We ran r²SCAN+rVV10 on the band of the bend of CH bonded to two C and Ru (mixed with the C-C stretch of CH bonded to two C and Ru; the 4th highest in wavenumber of 6 such; 2 modes per cell) at the reacting site after the step O-H* + RuCpEt(CO)2 → O-Ru(C5H5)(CO)2* + C2H6 on (101) surface of α-cristobalite SiO2 with 4.9 Q³ silanols/nm² (1.6 nm² cell) (remark: such values missed their lab check in r2SCAN+rVV10; the product may have lower forms) and found that its lowest harmonic frequency in the band is 1016 cm^-1 and its harmonic frequency ω of the band's highest-frequency mode is 1030 cm^-1. When the band of the skeletal bend at N bonded to two C and Ti (mixed with the skeletal bend at Ti bonded to three N, two O and three Ru; 2 modes per cell) at the reacting site after the step Ti(NMe2)4 → Ti(NMe2)3* + NMe2* on Ru(0001) covered by a quarter monolayer of hcp-hollow O in a (2×2) structure (1.0 nm² cell) is calculated with r²SCAN+rVV10 (remark: such values missed their lab check in r2SCAN+rVV10; the product may have lower forms), the lowest harmonic frequency in the band is 349 cm^-1 and the harmonic frequency ω of the band's highest-frequency mode is 370 cm^-1. When the band of the bend of NH bonded to two Si (the higher in wavenumber of 2 such; 2 modes per cell) at the reacting site after the step N-H* + N-Hf(NH2)3* → (N)2Hf(NH2)2* + NH3 (earlier: HfCl4 binds at N-H and loses Cl as HCl, then NH3 replaces the grafted group's Cl with NH2, releasing HCl (three times)) on β-Si3N4(0001) with 6.0 NH2 and 6.0 NH per nm² (1.5 nm² cell) is calculated with r²SCAN+rVV10 (remark: such values missed their lab check in r2SCAN+rVV10; the product may have lower forms), the lowest harmonic frequency in the band is 1177 cm^-1, the harmonic frequency ω of the band's highest-frequency mode is 1196 cm^-1, the harmonic IR band position for out-of-plane polarization is 1194 cm^-1 and the IR frequency in the harmonic approximation, with the E-field along the surface is 1180 cm^-1.